Calculated properties

[HSE06+BSE] RbGaH4 (space group F-43m), +0.5% biaxial strain in the (111) plane: lowest direct exciton binding energy = 1.312 eV, lowest optically allowed excitonic transition energy = 5.076 eV, RI at 589 nm (incl. excitons) = 1.839